DFT results

PW91 predicts that hexagonal La-Pd-Ga-Al compound La2Pd4Ga3Al3 (P6/mmm) has a density of states within about 0.4 eV of the Fermi level of 0.435 states/eV per atom.
DFT-PBEsol predicts that a vanadium-for-Mo substitution (site 1 of 3) in hexagonal WMo6C7 (tungsten molybdenum carbide) (P-6m2) (16.7% V doping) has a density of states within about 0.4 eV of the Fermi level of 0.317 states/eV per atom.
GFN1-xTB (tight binding) gives Si2CGe (P3m1) a density of states within about 0.4 eV of the Fermi level of 0.147 states/eV per atom.
DFT-PBEsol predicts that trigonal Ba-Ga-Sn compound BaGa4Sn (P3m1) has a density of states within about 0.4 eV of the Fermi level of 0.420 states/eV per atom.
DFT-PBEsol gives the point defect N_i (q = 0) in triclinic Au-Cu-Sn compound AuCu2Sn3 (P-1) (24-atom simulation cell) a density of states within about 0.4 eV of the Fermi level of 0.351 states/eV per atom.
optB88-vdW gives the point defect S_Br in a sheet of Ca2CuO2Br2 (1 of 8 replaced) a density of states within about 0.4 eV of the Fermi level of 0.167 states/eV per atom.
vdW-DF-cx predicts that the point defect Vac_Zr (q = 0) in rock-salt ZrN (32-atom simulation cell) has a density of states within about 0.4 eV of the Fermi level of 0.327 states/eV per atom.
DFT (r2SCAN) gives Ga substituting for Cd in Ni2CdO4 (I41/a) (1 in 4) a density of states within about 0.4 eV of the Fermi level of 0.298 states/eV per atom, a spin polarisation near the Fermi level of 99.86 %, a net spin moment of the cell of 9 μB and a largest spin moment on one atom of 1.046 μB.
RPBE predicts that a MnP-type NiGe(010) slab (thickness t = 5.1 Å) has a density of states within about 0.4 eV of the Fermi level of 0.612 states/eV per atom.
DFT (r2SCAN) predicts that the point defect Mo_Fe in monoclinic FeNi3B4 (iron nickel boride) (Pm) (1 of 4 replaced) has a density of states within about 0.4 eV of the Fermi level of 0.320 states/eV per atom, a spin polarisation near the Fermi level of -7.55 %, a net spin moment of the cell of 4.678 μB and a largest spin moment on one atom of 1.790 μB.
DFT (LDA) predicts that the point defect Sr_Ca in tetragonal CaPtSi3 (calcium platinum silicide) (I4mm) (1 of 5 replaced) has a density of states within about 0.4 eV of the Fermi level of 0.291 states/eV per atom.
DFT (r2SCAN) gives the point defect Ga_Si (site 4 of 6) in orthorhombic IrPdSi2 (iridium palladium silicide) (Pmm2) (8.33% Ga doping) a density of states within about 0.4 eV of the Fermi level of 0.287 states/eV per atom.